Simulation summary

gaseous OSiMe3, name: trimethylsiloxyl radical; ωB97X-D3(BJ); Hirshfeld spin population on the Si atom 0.05; Hirshfeld spin population on the O atom 0.87